Simulation summary

We ran PET-MAD (a learned potential) on a (10-13) grain boundary in Ru with C in hole 1 and found that its segregation energy per defect is -0.978 eV, its boundary energy is -0.0806 J/m² and its excess volume is 0.264 Å.
When wide model 1 of the a-Ti0.50(Si,Ge)0.50/Si0.5Ge0.5 interface with S_Ge in plane 2 (site 3, first shell of 2 Ge and 2 Si) is calculated with r2SCAN (VASP, relaxed), the segregation energy from the bulk is -1.94 eV, the shift of the electron barrier is -0.213 eV and the volume added by the dopant is -1.30 Å³.
We ran r2SCAN (our DFT code, on a learned potential's structure, mesh ang: 32) on the W Σ17(530) GB (configuration 2) with B and C interstitials in positions 1 and 2 respectively and found that its segregation energy per defect is -3.67 eV and its boundary energy is -1.10 J/m².
When Ga substituting for Ge in plane 4 (site 4, 2 Ge and 2 Si neighbors) at the a-Ti0.50(Si,Ge)0.50/Si0.5Ge0.5 interface, sample 1 is calculated with PET-MAD (a learned potential, unrelaxed), the segregation energy from the bulk is -0.0782 eV.
When B for Si in plane 1 (site 2, with 1 Ti and 4 Si as neighbours) at a contact of amorphous Ti0.33Si0.67 on Si, sample 3 is calculated with a tunnelling model on r2SCAN (our DFT code, on VASP's structure), the log10 of the contact resistivity in Ω cm² is -9.01.
We ran r2SCAN (VASP, relaxed) on O migrating along the Si⁰–Si³⁺–O path at the Si(111)/SiO2 interface (model E, entry 33, Si–Si = 2.43 Å, Si–O–Si = 131°) and found that its energy change in the hop is 6.57 eV and its migration barrier is 6.81 eV.
We ran PET-MAD (a learned potential) on the Cu Σ11(113) boundary containing a tight-site vacancy and found that its segregation energy per defect is -1.18 eV, its boundary energy is 0.347 J/m² and its excess volume is 0.151 Å.
We ran PET-MAD (a learned potential) on Al migration along Ge–O–Si⁴⁺ (Ge on a Si³⁺ site) at the Si(111)/SiO2 interface (model A, across bridge 40, Si–O–Si angle 159°) and found that its energy change in the hop is 1.61 eV and its migration barrier is 2.01 eV.